DFT results

An ultrathin sheet of PbSeTeZn (parallel-stacked bilayer, Se on top of Zn) was studied in r2SCAN+D3(BJ), where its calculated lowest direct band-gap energy E_dir equals 1.407 eV.
Within DFT-PBEsol, BCSc4 (#74) (1/1 SL) is found to have a mean density of states in a window of roughly ±0.4 eV centred on EF of 0.992 states/eV per atom.
Ga2GeTe (#166) was studied in DFT-r2SCAN, where its formation energy per atom equals 0.04 eV atom⁻¹.
KNaCd2Bi2 (P-3m1) was studied in BEEF-vdW (remark: doubtful: it includes the strain energy of another functional's geometry), where its formation energy per atom equals -0.27 eV atom⁻¹.